Calculated properties

At the evGW0 from r2SCAN level, As2O3 in Cc shows a least direct gap by evGW0 of 6.68 eV. Experimentally, As2O3 (monoclinic, P21/c) has a band gap of 4.0 eV.
At the evGW0 from r2SCAN level, monoclinic P3NO9 in Cc shows a least direct gap by evGW0 of 6.55 eV.